DFT results

[r2SCAN+rVV10] bare Ge(111), with adatoms and rest atoms (2×2), etch step CF3I(g) → CF3 (on 1 Ge) + I (on 1 Ge) (CF3I breaking its C-I bond), 1.66 nm² cell: ZPE(TS) − ZPE(adsorbed reactant) = -0.02 eV, ZPE(TS) − ZPE(separated reactants) = -0.03 eV, ZPE correction to the reactant adsorption energy = 0 eV, zero-point vibrational energy (ZPVE) contribution to the reaction energy from isolated reactants to product = 0.02 eV
[r2SCAN+rVV10] amorphous SiO2 with 4.1 OH per nm², reaction O-H* + O-B(OEt)2* → (O)2B(OEt)* + EtOH (later ligand exchange; following O-H* + B(OEt)3 → O-B(OEt)2* + EtOH; the grafted B is bonded to one O of the surface), 1.45 nm² cell (remark: one patch of a glass that a learned potential made): ZPE correction to the activation barrier = -0.14 eV, zero-point correction to ΔE_rxn to the separated products = -0.05 eV